LAK on r2SCAN geometries predicts that an O atom (bonded to 1 Ga and 2 Zn at 1.81 to 1.92 Å) (the higher in coupling of 2 such) in amorphous InGaZnO₄ with a low mass density of 4.75 g cm⁻³ (quenched structure 4, no defects) (remark: such values missed their lab check; a learned potential made the glass) has a ¹⁷O quadrupole coupling C_Q (eQV_zz/h) of 4.48 MHz.